Simulation summary

Pd4Mo4WV7 in I4mm was studied in PET-MAD-S 1.6 (machine-learned potential), where its polycrystalline shear wave velocity equals 2.762 km s⁻¹ and its Θ_D (elastic) equals 377.3 K.

Al2CuNi3Hf2 in P3m1 was studied in LDA, where its D(E) averaged from about 0.4 eV below to about 0.4 eV above E_F equals 0.552 states/eV per atom.

Within HSE06, a W dopant on a Ti site (site 1 of 3) in Ni3Ti4 in R-3 (1 in 16) is found to have a D(E) averaged from about 0.4 eV below to about 0.4 eV above E_F of 0.733 states/eV per atom.

Within r2SCAN, Pb substituting for Al in V3Al2C in P4132 (1 in 8) is found to have a substitutional energy of 2.6 eV.

Within r2SCAN, a neutral Co vacancy (next to 8 Co, 2 Pt and 2 Rh) in PtCo6Rh in P4/mmm (32-atom cell) is found to have a D(E) averaged from about 0.4 eV below to about 0.4 eV above E_F of 0.792 states/eV per atom, a spin polarisation of the electronic states near the Fermi level of -66.34 %, a net magnetic moment of the simulation cell (spin only) of 51.31 Bohr magnetons and a largest single-site spin moment (m_max) of 2.144 Bohr magnetons.

Within r2SCAN, SiGe in P63mc is found to have an a-axis lattice constant of 3.903 Å and a length of lattice vector c of 19.38 Å.

Within TPSS, Cr2O3 in Immm (remark: not the ground state) is found to have a net spin moment of 1.2 μB/atom.

IrCa4 in I41/amd was studied in PBEsol, where its D(E) averaged from about 0.4 eV below to about 0.4 eV above E_F equals 0.594 states/eV per atom.

The (11-20) surface of RhSrO6At in P312 (5.4 Å film) was studied in SCAN, where its calculated direct band gap equals 1.043 eV.

MnNb4Ta3 in P4/mmm was studied in SevenNet-0 (machine-learned potential), where its lowest q = 0 optical phonon frequency ν_opt (minus sign if imaginary) equals 38.44 cm⁻¹.

Within r2SCAN+SOC, In substituting for Ga (4-fold site) in Ca2Ir4Ga3Al in P-4m2 (1 in 12) (remark: doubtful: it includes the strain energy of another functional's geometry) is found to have a substitutional energy of 0.8 eV.

The (0 1 0) surface of IrTiSc in Pnma (8.6 Å film) was studied in r2SCAN+SOC, where its work function equals 3.8 eV.

The (1 1 0) surface of AgPtZrMg in F-43m (4.6 Å film) was studied in HSE06, where its calculated band gap E_g equals 0.0 eV.

A Pb dopant on an In site in In4NiPd in Fmmm (1 in 16) was studied in MS-B86bl, where its D(E) averaged from about 0.4 eV below to about 0.4 eV above E_F equals 0.458 states/eV per atom.

Within PET-OMAD-S (machine-learned potential), neutral interstitial Se in Zn2Cd5S6Se in R3m (42-atom cell, from the pure elements) is found to have a formation enthalpy of 1.9 eV.

A film, in (10-10) orientation, of Co3Hf2Ge (about 9 Å thick (on the ordered crystal's own axes)) was studied in PBEsol, where its calculated band gap E_g equals 0.0 eV.